First-principles data

r2SCAN gives Ag8 Sc1 (space group I4/mmm, tetragonal) a resistivity–mean free path product along the worst axis of 14.5 ×10⁻¹⁶ Ω m².

r2SCAN gives RbCu4S3 (space group P4/mmm) a resistivity–mean free path product along the worst axis of 114 ×10⁻¹⁶ Ω m².

r2SCAN gives Ni3 V1 Zn2 (space group P4/mmm, tetragonal) a resistivity–mean free path product along the worst axis of 9.79 ×10⁻¹⁶ Ω m².

r2SCAN predicts that Sc3Pt4Zn4 (space group Immm) has a resistivity–mean free path product along the worst axis of 24.1 ×10⁻¹⁶ Ω m².

r2SCAN gives Ir2 Ta1 Zn1 (space group I4/mmm, tetragonal) a resistivity–mean free path product along the worst axis of 42.7 ×10⁻¹⁶ Ω m².

r²SCAN+rVV10 predicts that Ni1 S5 Ta1 (space group Cmcm, orthorhombic) has a resistivity–mean free path product along the worst axis of 274 ×10⁻¹⁶ Ω m².

r2SCAN gives Sr3Pd2Au2Si4 (space group Immm) a resistivity–mean free path product along the worst axis of 49.3 ×10⁻¹⁶ Ω m².

r2SCAN gives Au9 La2 Zn3 (space group C222, orthorhombic) a resistivity–mean free path product along the worst axis of 21.1 ×10⁻¹⁶ Ω m².